Simulation summary

formula	space group	system	theory	result
Fe3Rh	Fm-3m	transition: Curie	PBE linear response, Monte Carlo	Curie temperature by linear response 1086 K
Li2MnN3	Cmc21	-	DFT (r2SCAN)	volume 11 Å³ per atom